Within r2SCAN+rVV10, the MoSi2(110)/1L-ZrNCl contact is found to have a Wad (unrelaxed) of 0.389 J m⁻², a height of the monolayer above the substrate surface of 3.31 Å, a contact work function of 4.19 eV and a VL shift on addition of the two-dimensional layer of 0.519 eV. Within r2SCAN+rVV10 with HSE06 band edges, the tetragonal IrO2(110)/monoclinic As2Te3(001) contact (remark: this method failed a lab check: a barrier's change between two metals on one substrate) is found to have an n-SBH of -0.0182 eV and a p-SBH of 0.683 eV. Within r²SCAN, the Ba3Ir–a-ZrO2 interface (remark: a learned potential made the glass; this method failed a lab check: effective work function on HfO₂) is found to have an effective metal work function of 3.56 eV. a film of cubic SmRh(110) on cubic AlSb(110) was studied in r2SCAN+rVV10 (remark: this method failed a lab check: work of separation), where its interfacial work of separation equals 2.08 J m⁻². Within r2SCAN+rVV10, a film of cubic Al(111) on hexagonal AlN(11-20) (remark: this method failed a lab check: work of separation) is found to have an interfacial work of separation of 1.93 J m⁻². Within r2SCAN+rVV10 with HSE06 band edges, tetragonal ZnF2(100) grown on cubic CaO(100) is found to have a VBM of the film relative to the substrate of -4.41 eV and a CBM of the film relative to the substrate of -3.57 eV. Within r2SCAN+rVV10, Pm-3m SrTiO3(100) on P-4m2 AlInP2(100) [zincblende (110)], fit 3 is found to have an interfacial work of separation of 1.04 J m⁻², a shortest interatomic distance across the interface of 1.77 Å and a dipole-induced potential shift at the interface of -3.53 eV. Within r2SCAN+rVV10 with HSE06 band edges, cubic CsF(100) grown on tetragonal ZnSnAs2(100) is found to have a VBM of the film relative to the substrate of -4.78 eV and a CBM of the film relative to the substrate of 1.92 eV. a film of cubic LiBr(100) on hexagonal ZnO(11-20) was studied in r2SCAN+rVV10, where its interfacial work of separation equals 1.25 J m⁻², its shortest interatomic distance across the interface equals 1.89 Å and its dipole-induced potential shift at the interface equals -0.0693 eV. Within r²SCAN, Y3Si5 on ZnSe(001) is found to have a specific interfacial energy of -0.855 J m⁻². Within r2SCAN+rVV10, a film of cubic TiN(100) on tetragonal CdSnP2(100) is found to have a shortest interatomic distance across the interface of 2.57 Å and a dipole-induced potential shift at the interface of -1.84 eV. Within r²SCAN, AlFe10Mn4B4 [P-4m2] is found to have a maximum local magnetic moment of 2.86 μ_B, a μ0M of 2.02 T, an absolute DOS spin polarization at EF of 29 % and an E(lowest non-FM order) − E(FM) of 6 meV per magnetic atom. Within r²SCAN, AlInN2 [Pna21] is found to have a ΔEf of -0.85 eV per atom. trigonal Si3N4(10-10) grown on cubic SiGe(110) was studied in r2SCAN+rVV10 with HSE06 band edges, where its VBM of the film relative to the substrate equals -2.16 eV and its CBM of the film relative to the substrate equals 2.97 eV. Within HSE06+SOC, In0.4375Ga0.5625As/InP on In0.375Al0.625As(001) is found to have a CBM of the second layer relative to the first layer of 0.272 eV, a VBM of the first layer relative to the second layer of 0.416 eV, a calculated bandgap of the first layer of 0.719 eV and a calculated bandgap of the second layer of 1.41 eV. Within r2SCAN+rVV10 with HSE06 band edges, the hexagonal C(0001)/cubic MgS(100) contact (remark: this method failed a lab check: a barrier's change between two metals on one substrate) is found to have an n-SBH of 2.36 eV and a p-SBH of 1.47 eV.